Ba2CuAgO3 (space group Cm) / RS-DDH / computed energy gap 3.85 eV
Ca3MoO6 (space group C2/m) / DFT (PBEsol) / computed energy gap 2.34 eV
SiCO4 (space group C2221) / hybrid DFT (HSE06) / computed energy gap 8.48 eV
InGa5As3Sb3 (space group P3m1), (0001) in-plane biaxial strain of +2.4% / r2SCAN50 / computed energy gap 2.18 eV
La3In2 (space group Immm), -3.6% biaxial strain in the (010) plane, other dimensions held / HSEsol+SOC / computed energy gap 0.00 eV
Sn3CdSSe3 (space group R3m) / DFT (LDA) (remark: doubtful: the result may owe much to the strain of another method's geometry) / computed energy gap 0.17 eV
Y3InN (space group Pm-3m), +2.25% biaxial strain in the (001) plane / hybrid DFT (HSE06) / computed energy gap 0.00 eV
Y2SbTe (space group C2/m) / LAK / computed energy gap 0.00 eV
PbHgSeTe (space group Cm) / hybrid DFT (HSE06) / computed energy gap 0.63 eV
Ba2Y2Ag2S2Te3Se (space group Cm) / hybrid DFT (HSE06) / computed energy gap 1.43 eV
barium hexafluoropalladate (BaPdF6) (space group Fm-3m) / GLLB-SC / computed energy gap 4.05 eV
ZrSi2N4 (space group R3m), on the lattice of ZrGe2N4 / hybrid DFT (HSE06) / computed energy gap 2.84 eV
HfZrN2O (space group I4mm), pressure: 6 GPa / DFT (r2SCAN) / computed energy gap 2.22 eV
TiPdPtAu (space group I-4m2) / revTPSS / computed energy gap 0.00 eV
ScSbSe (space group P4/nmm), +4.5% strain applied along the [001] axis / hybrid DFT (HSE06) / computed energy gap 0.00 eV
BaScMg (space group Imma) / HSE12s / computed energy gap 0.00 eV